Computed values

Formula, Space group, Case, Method, Remark, Result
orthorhombic Hf0.5Zr0.5O2(100)/amorphous SiO2 stack, -, Hf atom (bonded to 5 O at 1.97 to 2.09 Å; 3.8 Å from the defect's centre; 1.5 Å into the orthorhombic Hf0.5Zr0.5O2 from the interface) at an O vacancy with added N (charge +5; 1.0 Å into the amorphous SiO2 from the interface) in a stack, HSE06 ΔSCF, atoms' shifts narrowly missed their lab check; one small model of the interface; the alloy is an ordered stand-in; includes a wider rearrangement of the stack; atoms move off their sites; the passivant doesn't stay bonded at the defect; the frozen core made Hf's shifts 21% too large in test molecules, core-level Hf 4f binding-energy shift (relative to the mean line inside the orthorhombic Hf0.5Zr0.5O2 without the defect) 1.07 eV
amorphous HfO2 film on amorphous SiO2, -, Hf atom (bonded to 8 O at 2.10 to 2.42 Å; 4.6 Å from the defect's centre; 2.0 Å into the amorphous HfO2 from the interface) at interstitial O (charge +2; 5.4 Å into the amorphous HfO2 from the interface) in a stack, r²SCAN ΔSCF on HSE06 geometries, atoms' shifts narrowly missed their lab check; one small model of the interface; includes a wider rearrangement of the stack; the frozen core made Hf's shifts 21% too large in test molecules, core-level Hf 4f binding-energy shift (relative to the mean line inside the amorphous HfO2 without the defect) 0.45 eV
α-Al2O3, R-3c, "Hf on Al's site next to N on O's site, charge 0, atom: Hf with 5 O at 1.98 to 2.15 Å and 1 N at 2.01 Å, part of the defect", HSE06 ΔSCF on r²SCAN geometries, "such values missed their lab check, which had only other elements; the frozen core may make Hf's shifts 10 to 20% too large", core-level Hf 4f binding-energy shift (relative to Hf on Al's site at charge +1) -1.26 eV